transition-state theory on HSE06-D3(BJ)//r2SCAN+rVV10 run on amorphous Al2O3 with 7.2×10¹⁴ OH/cm², reaction Ru(tmm)(CO)3 → Ru(tmm)(CO)2* + CO (Ru(tmm)(CO)3 = tricarbonyl(trimethylenemethane)ruthenium) at a full inhibitor layer of butylphosphonic acid (bound by BuPO3H2 + OH* → PC4H10O3* + H2O; 5.4 per nm²), 1.11 nm² cell, gas at 10 Pa (remark: not checked against measurements; a structure isn't fully relaxed; a surface atom is drawn up, over an unknown barrier; from a constrained structure, not a true saddle; one patch of a glass that a learned potential made; the final products' energy is unknown; the reference layer relaxed to a lower form; the slab has a lower form; with estimated vibrations) finished: log10 of the net rate per site in s⁻¹, ignoring competing reactions (150 °C) = -183.6, log10 of the net rate per site in s⁻¹, ignoring competing reactions (250 °C) = -148.6, log10 of the net rate per site in s⁻¹, ignoring competing reactions (350 °C) = -124.8
transition-state theory on rev-vdW-DF2//r2SCAN+rVV10 run on amorphous Ta2O5 with 4.7×10¹⁴ OH/cm², reaction [C2H3O2]* + MoO2Cl2 → Cl* + [C2H3O2]MoO2Cl* at a full inhibitor layer of acetic acid (bound by AcOH + OH* → C2H3O2* + H2O; 3.9 per nm²), less one molecule per cell,, 1.27 nm² cell, gas at 10 Pa (remark: not checked against measurements; in the adsorbed product the ligand only bridges to the surface; one patch of a glass that a learned potential made; the product can fall back, so it assumes a further step that takes 1 s; the slab has a lower form; with estimated vibrations) finished: log10 of the net rate per site in s⁻¹, ignoring competing reactions (250 °C) = -5.1, log10 of the net rate per site in s⁻¹, ignoring competing reactions (400 °C) = -7.0, log10 of the net rate per site in s⁻¹, ignoring competing reactions (550 °C) = -8.2
transition-state theory on optB88-vdW//r2SCAN+rVV10 run on amorphous SiO2 with 4.1×10¹⁴ OH/cm², reaction [C5H9O2]* + MoCl5 → Cl* + [C5H9O2]MoCl4 at a full inhibitor layer of pivalic acid (bound by tBuCOOH + OH* → C5H9O2* + H2O; 2.8 per nm²), 1.45 nm² cell, gas at 10 Pa (remark: not checked against measurements; an unconfirmed saddle; one patch of a glass that a learned potential made; the slab has a lower form; with estimated vibrations) finished: log10 of the net rate per site in s⁻¹, ignoring competing reactions (250 °C) = -0.2, log10 of the net rate per site in s⁻¹, ignoring competing reactions (400 °C) = -0.3, log10 of the net rate per site in s⁻¹, ignoring competing reactions (550 °C) = -0.3
transition-state theory on rev-vdW-DF2//r2SCAN+rVV10 run on amorphous HfO2 with 6.7 OH per nm², reaction O-H* + Hf(OtBu)4 → O-Hf(OtBu)3* + tBuOH (Hf(OtBu)4 = tetrakis(tert-butoxo)hafnium) at a full inhibitor layer of acetylacetone (enol) (bound by Hacac + OH* → C5H7O2* + H2O; 3.3 per nm²), 1.19 nm² cell, gas at 10 Pa (remark: not checked against measurements; crowded by its periodic images; from a constrained structure, not a true saddle; one patch of a glass that a learned potential made; the final products' energy is unknown; with estimated vibrations) finished: log10 of the net rate per site in s⁻¹, ignoring competing reactions (150 °C) = -50.7, log10 of the net rate per site in s⁻¹, ignoring competing reactions (250 °C) = -42.6, log10 of the net rate per site in s⁻¹, ignoring competing reactions (350 °C) = -37.1
transition-state theory on optB88-vdW//r2SCAN+rVV10 run on clean tungsten (110) surface, reaction TaCl5 → TaCl4* + Cl*, 1.13 nm² cell, gas at 10 Pa (remark: r2SCAN+rVV10 missed its lab check on sticking probabilities; an upper limit; no saddle was found) finished: log10 of the net rate per site in s⁻¹, ignoring competing reactions (150 °C) = 4.1, log10 of the net rate per site in s⁻¹, ignoring competing reactions (250 °C) = 4.1, log10 of the net rate per site in s⁻¹, ignoring competing reactions (350 °C) = 4.0, log10 of the net rate per site in s⁻¹, ignoring competing reactions (450 °C) = 4.0
transition-state theory on optB88-vdW//r2SCAN+rVV10 run on wurtzite CoO(0001) with 5.7 bridging OH per nm² (a model of cobalt's native oxide), reaction O-H* + Hf(NMe2)4 → O-Hf(NMe2)3* + HNMe2 (Hf(NMe2)4 = tetrakis(dimethylamido)hafnium) at a full inhibitor layer of butanethiol (bound by BuSH + OH* → C4H9S* + H2O; 5.7 per nm²), less one molecule per cell,, 1.40 nm² cell, gas at 10 Pa (remark: not checked against measurements; from a constrained structure, not a true saddle; the final products' energy is unknown; this method nearly closes the oxide's gap; with estimated vibrations) finished: log10 of the net rate per site in s⁻¹, ignoring competing reactions (150 °C) = -41.2, log10 of the net rate per site in s⁻¹, ignoring competing reactions (250 °C) = -34.4, log10 of the net rate per site in s⁻¹, ignoring competing reactions (350 °C) = -29.7
transition-state theory on r2SCAN+rVV10 run on clean ruthenium (0001) surface, reaction Ru(tmm)(CO)3 → Ru(tmm)(CO)2* + CO* (Ru(tmm)(CO)3 = tricarbonyl(trimethylenemethane)ruthenium) at a full inhibitor layer of butanal (bound by butanal → C4H7O* + ½ H2; 3.8 per nm²), less one molecule per cell,, 1.57 nm² cell, gas at 10 Pa (remark: not checked against measurements; from a constrained structure, not a true saddle; the inhibitors move aside, over an unknown barrier; the top may be a constrained point on the way into the layer; with estimated vibrations) finished: log10 of the net rate per site in s⁻¹, ignoring competing reactions (150 °C) = -0.4, log10 of the net rate per site in s⁻¹, ignoring competing reactions (250 °C) = -0.5, log10 of the net rate per site in s⁻¹, ignoring competing reactions (350 °C) = -0.7
transition-state theory on rev-vdW-DF2//r2SCAN+rVV10 run on clean copper (111) surface, reaction Hf(NMe2)4 → C8H23HfN4* + H* (by C-H scission; Hf(NMe2)4 = tetrakis(dimethylamido)hafnium) at a full inhibitor layer of 1,3-dimethylimidazol-2-ylidene (bound by IMe → C5H7N2* + ½ H2; 3.4 per nm²), 1.48 nm² cell, gas at 10 Pa (remark: not checked against measurements; a product has no bond to the surface, and might desorb; assumes that the H is carried off; its electronic state is in doubt; the inhibitors move aside, over an unknown barrier; with estimated vibrations) finished: log10 of the net rate per site in s⁻¹, ignoring competing reactions (150 °C) = -22.7, log10 of the net rate per site in s⁻¹, ignoring competing reactions (250 °C) = -19.4, log10 of the net rate per site in s⁻¹, ignoring competing reactions (350 °C) = -17.1
transition-state theory on r2SCAN+rVV10 run on clean platinum (111) surface, reaction [C4H9S]* + Hf(NMe2)4 → NMe2* + [C4H9S]Hf(NMe2)3 (Hf(NMe2)4 = tetrakis(dimethylamido)hafnium) at a full inhibitor layer of butanethiol (bound by BuSH → C4H9S* + ½ H2; 5.4 per nm²), less one molecule per cell,, 1.67 nm² cell, gas at 10 Pa (remark: not checked against measurements; a surface atom is drawn up, over an unknown barrier; from a constrained structure, not a true saddle; the final products' energy is unknown; with estimated vibrations) finished: log10 of the net rate per site in s⁻¹, ignoring competing reactions (150 °C) = -32.9, log10 of the net rate per site in s⁻¹, ignoring competing reactions (250 °C) = -27.8, log10 of the net rate per site in s⁻¹, ignoring competing reactions (350 °C) = -24.3
transition-state theory on ωB97M-V//r2SCAN+rVV10 run on β-Si3N4(0001) with 6.0 OH and 6.0 NH per nm², reaction O-H* + Mo(NtBu)2(NMe2)2 → O-Mo(NtBu)(NHtBu)(NMe2)2* (Mo(NtBu)2(NMe2)2 = bis(tert-butylimido)bis(dimethylamido)molybdenum), 1.50 nm² cell, gas at 10 Pa (remark: r2SCAN+rVV10 missed its lab check on sticking probabilities; a lower path may exist; the product can fall back, so it assumes a further step that takes 1 s; the slab has a lower form; with estimated vibrations) finished: log10 of the net rate per site in s⁻¹, ignoring competing reactions (150 °C) = -3.7, log10 of the net rate per site in s⁻¹, ignoring competing reactions (250 °C) = -6.4, log10 of the net rate per site in s⁻¹, ignoring competing reactions (350 °C) = -8.2, log10 of the net rate per site in s⁻¹, ignoring competing reactions (450 °C) = -9.5
transition-state theory on ωB97M-V//r2SCAN+rVV10 run on hydroxylated m-ZrO2(-111), bridging OH coverage 4.5 nm⁻², reaction O-H* + HfCl4 → O-HfCl3* + HCl at a full inhibitor layer of trimethoxy(propyl)silane (bound by Si(nPr)(OMe)3 + H* → SiC5H13O2* + CH4O; 2.3 per nm²), 1.33 nm² cell, gas at 10 Pa (remark: not checked against measurements; other bonds change too; with estimated vibrations) finished: log10 of the net rate per site in s⁻¹, ignoring competing reactions (150 °C) = -5.0, log10 of the net rate per site in s⁻¹, ignoring competing reactions (250 °C) = -4.3, log10 of the net rate per site in s⁻¹, ignoring competing reactions (350 °C) = -3.8
transition-state theory on r2SCAN+rVV10 run on bare TiN(100), reaction [C2H6N]* + Ru(PhEt)(Et-chd) → [C2H6N]Ru(PhEt)* + Et-chd (Ru(PhEt)(Et-chd) = (1-ethyl-1,4-cyclohexadiene)(ethylbenzene)ruthenium) at a full inhibitor layer of bis(dimethylamino)dimethylsilane (bound by SiMe2(NMe2)2 → SiC4H12N* + C2H6N*; 1.1 per nm²), 1.78 nm² cell, gas at 10 Pa (remark: not checked against measurements; a spectator ligand has slipped on or left its metal; from a constrained structure, not a true saddle; its electronic state is in doubt; with estimated vibrations) finished: log10 of the net rate per site in s⁻¹, ignoring competing reactions (150 °C) = -28.3, log10 of the net rate per site in s⁻¹, ignoring competing reactions (250 °C) = -23.2, log10 of the net rate per site in s⁻¹, ignoring competing reactions (350 °C) = -19.6